the cubic GaSi$_{64}$(110) surface (P-43m) (top layer 16 Si, then 16 Si and 16 Si) was studied in DFT (r2SCAN), where its work function equals 5.1 eV.
Al$_\text{Y}$ in monoclinic Al$_3$YN$_4$ (Cm) was studied in r2SCAN with HSE06 band edges (remark: Its formation energy is below zero at every Fermi level, so either the crystal takes up this defect in bulk, or a competing phase that would limit it isn't listed), where its unpaired electrons (charge +1) equals 1 and its unpaired electrons (charge 0) equals 0.00.
Within hybrid DFT (HSE06), Al on Be's site in Cd4BeSe5 (I-4) is found to have a transition level above valence band (+1/0) of 1.95 eV and a transition level below conduction band (+1/0) of 0.02 eV.
monoclinic Sn$_2$SrI$_6$ (C2/m) was studied in r2SCAN+rVV10, where its formation energy equals -1.0 eV/atom.